Computed values

Crystal, Space group, System, Functional, low-frequency dielectric constant, experimental value
Ba2MgCdZn2Se6, "C2/m, No. 12", -, r²SCAN, 15.2, -
CaCdZn2S4, "Amm2, No. 38", -, r²SCAN, 8.6, -
NiAs-type MgTe, "P6_3/mmc, No. 194", (0001)-plane biaxial strain: +1.5%, AM05, 20.1, "unstrained MgTe (β, wurtzite, P63mc): static permittivity = 6.1"
YLiSSe, "Cmm2, No. 35", -, GGA-PBEsol, 17.5, -